| formula | space group | system | theory | remark | result |
|---|---|---|---|---|---|
| KTaO₃ crystallized in a perovskite lattice | - | (001) film at 0% biaxial strain, space group Pm-3m | HSE06 on r2SCAN+rVV10 geometries | not checked against measurements | calculated VBM–CBM gap 3.58 eV |
| reaction Ru(acac)3(g) + 3/2 CH3CH2OH(g) → Ru(s) + 3/2 CH3CHO(g) + 6 C2H4(g) + 3 CO2(g) | - | acac: acetylacetonate | optB88-vdW//rev-vdW-DF2 | this method missed its lab check, putting depositions too far uphill | electronic reaction energy ΔE_r 4.35 eV; reaction free energy ΔG(T = 200 °C, p_i = 1 bar for each gas) -2.28 eV; reaction free energy ΔG(T = 300 °C, p_i = 1 bar for each gas) -3.52 eV; reaction free energy ΔG(T = 400 °C, p_i = 1 bar for each gas) -4.75 eV |
| amorphous InGaZnO_x (In/Ga/Zn molar ratio 3/1/1) | - | O atom (bonded to 2 In and 2 Ga; 3.24 Å from the defect) at interstitial H (charge -1; as a hydroxyl; nearest metals Zn at 2.3 Å, Zn at 2.5 Å, In at 2.5 Å, In at 2.8 Å and Ga at 3.0 Å) | r2SCAN | not checked against measurements; a learned potential made the glass; metals trap two of the electrons, and in HSE06 such forms are almost never as stable as charge +1; includes a lasting rearrangement of the glass; without the cell's charged background, about 0.2 eV higher per unit of positive charge; with the core hole its sign may differ | initial-state oxygen 1s core-electron binding energy minus its mean value in the film without defects 0.62 eV; O 1s binding energy shift without final-state effects, relative to the same atom in the absence of the defect 0.41 eV |
| a-Ga₂O₃ | - | O atom (bonded to 3 Ga; 2.92 Å from the defect) at an O vacancy holding one H (charge +1; as H on metal; the missing O was bonded to 3 Ga; nearest metals Ga at 1.8 Å, Ga at 2.0 Å, Ga at 2.3 Å, Ga at 3.1 Å and Ga at 3.2 Å) | r2SCAN | such values missed their lab check; a learned potential made the glass | oxygen-17 quadrupolar coupling C_Q 5.49 MHz; asymmetry η_Q of the quadrupole coupling tensor 0.07 |
| bare (1̄11)-oriented monoclinic HfO₂ surface | - | ordered monolayer of the phosphonic acid C10H6F17O3P (R-PO(OH)2 → RPO3H* + H*, R = 1H,1H,2H,2H-perfluorodecyl, H* on a surface anion), 2.29 molecules per nm², 1 per cell | r2SCAN+rVV10 on rev-vdW-DF2 geometries | this kind of calculation missed its lab check; such changes were mostly too negative; protons moved, so the layer isn't quite the equation's product | coating-induced vacuum level shift without band bending 0.03 eV |
| clean Si(100) (p(2×2), buckled dimers) | - | one impact of a neutral 12 eV He atom, incident along the normal, aimed at a point 0.1 Å from the middle of the widest gap between the top atoms, on a line that passes 2.00 Å from Si 1.4 Å below the top and 0.10 Å from Si 2.7 Å below the top, slab at 0 K, depths below the host's highest atom, negative above it | r2SCAN molecular dynamics | one trajectory, not a mean | kinetic energy of the projectile at t = 19.4 fs 5.79 eV; kinetic energy of the projectile at t = 23 fs 7.30 eV; kinetic energy of the projectile at t = 26.4 fs 7.64 eV; kinetic energy of the projectile at t = 29.8 fs 7.73 eV; kinetic energy of the projectile at t = 33.2 fs 7.79 eV; kinetic energy of the projectile at t = 36.5 fs 7.84 eV |
| anatase-phase TiO₂ with 2 La substituted for Ti and 1 O atom removed in a cell of 8 formula units | - | lowest arrangement found, stress-free, space group P1, the ideal anatase cell's axes a ≤ b | LDA | the same calculation in r2SCAN+rVV10 missed its lab check; the anatase cell is probably only metastable; the anatase cell is partly reconstructed | wavenumber of the soft transverse optical phonon polarised along a 215 cm⁻¹; soft-mode wavenumber along b 646 cm⁻¹; soft-mode wavenumber along c 392 cm⁻¹; soft-mode fraction of the ionic dielectric constant along a 0.13; fractional soft-mode contribution to ε_ion along b 0.10; soft-mode fraction of the ionic dielectric tensor component ε_ion,cc 0.10 |
| rutile TiO₂/ZrO₂ (100) superlattice | - | 2 and 1 cation planes in turn, stress-free, space group Pnn2, the ideal rutile cell's axes | LDA | not checked against measurements; the rutile cell can't hold a distortion that may lower it | lattice parameter a 4.636 Å; lattice parameter b 4.631 Å; unit-cell dimension c 3.053 Å; V_cell/Z 32.78 Å³ |
| a free-standing (101) film of 6 cation layers cut from rutile (P42/mnm) GeO2 | - | 2×1 cell, with 2 HCl taken up on each face per 46 Å² cell | one-shot HSE06 on r2SCAN+rVV10 orbitals and geometries | not checked against measurements; sensitive to the arrangement of H; the k-mesh can miss a band edge | EA (bulk band edge, mean of both faces) 5.25 eV |
| bare W(110) versus amorphous SiO2 with 4.1 OH per nm² | - | initial uptake of (2,4-dimethylpentadienyl)(ethylcyclopentadienyl)ruthenium with no inhibitor, precursor at 10 Pa | transition-state theory on r2SCAN+rVV10 (no better than guessing on published processes) | this method missed its lab check on sticking probabilities; first steps on ideal surfaces, not a film's selectivity; one patch of a glass that a learned potential made; the slab has a lower form; this approach missed its lab check on selectivity; uptake on SiO2 is rough; uptake on W(110) may be too high | lg of the substrate-to-substrate uptake rate ratio, W(110) divided by SiO₂, T = 250 °C 7.1; lg of the substrate-to-substrate uptake rate ratio, W(110) divided by SiO₂, T = 350 °C 5.8 |
| reaction chain-C6* → 2 CCC* on Ni-terminated δ-Ni2Si(100) (axes b < a < c) | - | chain-C6: a chain of bare carbon atoms | rev-vdW-DF2 | this method missed its lab check; the surface itself rearranges; a much lower path may exist | activation energy from the adsorbed reactant 1.95 eV |
| zb-AlN:Er with Er on 33.3% of cation sites | - | stress-free, one quasi-random Al32Er16N48 cell | r2SCAN+rVV10 | not checked against measurements | total energy difference with respect to the wurtzite phase 97.4 meV per formula unit |
| AlN | P6₃mc, hexagonal | wurtzite structure, in shear on (11-22) along [11-2-3], other stresses relaxed | r2SCAN | - | Al-N bond length (most elongated bond of this type) under a shear strain of 14% 1.909 Å; Al-N bond length (most elongated bond of this type) under a shear strain of 15.8% 1.908 Å; Al-N bond length (most elongated bond of this type) under a shear strain of 17.5% 1.902 Å |
| amorphous InGaZnO_x (In/Ga/Zn molar ratio 4/1/1) | - | O atom (bonded to 4 In; 3.63 Å from the defect) at interstitial H (charge -1; as a hydroxyl; nearest metals In at 2.5 Å, Zn at 2.6 Å, In at 2.7 Å, In at 2.7 Å and In at 3.0 Å) | LAK on r2SCAN geometries | such values missed their lab check; a learned potential made the glass; it may ionize in a larger cell; metals trap two of the electrons, and in HSE06 such forms are almost never as stable as charge +1; the sign means little, as η is near 1 | oxygen-17 quadrupolar coupling C_Q 2.08 MHz |
| amorphous In-Ga-Zn oxide (In:Ga:Zn = 1:1:2) | - | O atom (bonded to 2 Ga and 1 Zn; 3.66 Å from the defect) at an O vacancy holding one H (charge -1; as H on metal; the missing O was bonded to 2 Ga and 1 Zn; nearest metals In at 1.8 Å, Zn at 2.1 Å, Ga at 2.7 Å, In at 3.0 Å and Ga at 3.1 Å) | HSE06 on r2SCAN geometries | such values missed their lab check; a learned potential made the glass; it may ionize in a larger cell; metals trap two of the electrons, and in HSE06 such forms are almost never as stable as charge +1 | oxygen-17 quadrupolar coupling C_Q 5.11 MHz |
| amorphous In-Ga-Zn oxide (In:Ga:Zn = 1:1:4) | - | O atom (bonded to 1 In and 3 Zn; 3.00 Å from the defect) at an O vacancy (charge 0; the missing O was bonded to 4 Zn; nearest metals Zn at 1.5 Å, Zn at 1.8 Å, Zn at 1.9 Å, Zn at 2.8 Å and Zn at 3.3 Å) | LAK on r2SCAN geometries | such values missed their lab check; a learned potential made the glass | oxygen-17 quadrupolar coupling C_Q 2.47 MHz |
| low-density a-InGaZnO₄ (ρ = 4.75 g/cm³) | - | H atom (neighbours Zn at 1.80 Å (which has 3 O), In at 1.95 Å (5 O), Zn at 2.07 Å (3 O); nearest O at 2.66 and 2.77 Å; H at 2.17 Å) at an O vacancy holding two H (charge +1; as two H on metals; the missing O was bonded to 1 In and 3 Zn; nearest metals Zn at 1.8 Å, In at 2.0 Å, Zn at 2.1 Å, Zn at 3.0 Å and Zn at 3.1 Å) | LAK on r2SCAN geometries | a learned potential made the glass; the structure isn't a minimum in HSE06; this form is never the stable one in HSE06 | s-orbital spin population in the atom's PAW sphere 0.046 electrons |
| EtCp adlayer on Ni/Si-terminated NiSi(111) | - | 1.16 nm² cell | rev-vdW-DF2 | - | WF at 3.5 per nm² 3.81 eV; average QTAIM (Bader) charge per adsorbate at 3.5 nm⁻² -1.18 e; WF at 4.3 per nm² 3.74 eV; average QTAIM (Bader) charge per adsorbate at 4.3 nm⁻² -1.02 e |
| *CH₃C → *CH₂C + *H over Ir(211) | - | - | rev-vdW-DF2 | - | C-H separation at the saddle point for the dissociating bond 1.49 Å; magnitude of the TS imaginary frequency with the slab atoms held fixed 772 cm⁻¹; net Bader charge on the adsorbate in the activated complex -0.27 e; change in forward activation energy on including zero-point energy -0.12 eV |
| Ti-O bond breaking by NH₃(aq) in TiO₂ modeled as a Ti(OH)₃-OTi(OH)₃ cluster | - | 3 further explicit waters, etchant at 1 mol/L, a path on which the metal first binds the new group | ωB97M-V/SMD//B3LYP-D4 | this method missed its lab check; includes the metal's uptake of water; the metal may hold too few waters; forms with a further bridge, which can be much lower, were left out | Gibbs free energy of the product complex relative to the separated reactants at 25 °C 37.4 kJ mol⁻¹ |
| gas-phase reaction W(NEtMe)5 → WH(NEtMe)4 + MeN=CHMe | - | - | PBE0-D3(BJ) | not checked against measurements | H_TS − H_reactants at 298 K, single step 119.0 kJ mol⁻¹; ΔS‡ (298 K, 1 bar), one step -15 J/(mol K) |
| CH2CHC adsorbed on Co(0001) | - | - | optB88-vdW//rev-vdW-DF2 | the same calculation in rev-vdW-DF2 missed its lab check | formation energy (reference species: CH₄(g), H₂(g)) 3.07 eV |
| amorphous InGaZnO_x (In/Ga/Zn molar ratio 2/1/1) | - | O atom (bonded to 2 In and 2 Zn; 2.74 Å from the defect) at an O vacancy holding two H (charge +2; as one H on metal and a hydroxyl; the missing O was bonded to 2 In and 2 Zn; nearest metals Zn at 1.9 Å, In at 2.2 Å, In at 2.2 Å, Zn at 2.6 Å and Zn at 3.5 Å) | r2SCAN | not checked against measurements; a learned potential made the glass; without the cell's charged background, about 0.2 eV higher per unit of positive charge; with the core hole its sign may differ | initial-state oxygen 1s core-electron binding energy minus its mean value in the film without defects 0.77 eV; O 1s binding energy shift without final-state effects, relative to the same atom in the absence of the defect 0.49 eV |
| pristine RuAl(110) | - | surface Al atom (bonded to 6 Ru and 4 Al, and to Cl of the adsorbate; level with the adsorbate-free surface's top heavy atom) beside reacted BCl3 (split into BCl2 (on Ru) and Cl (on Al and Ru)), coverage 1.00 per nm² | r2SCAN ΔSCF on r2SCAN+rVV10 geometries | its lab check passed, but had no case like this; its calibration, in a metal, may not carry over; other products may be lower | Al 2p3/2 core-electron binding energy (CEBE) from E_F on a scale anchored to one measured line 72.57 eV |